Calculations on Li2V2SeS3 in Pmc2_1 with r2SCAN+rVV10 with independent particles and HSE06's gap yield a spread in the absorption edge across light polarizations of 0.05 eV, an independent-particle electronic dielectric constant of 11.51 and an abs. coeff. (589 nm) of 20.74 per μm.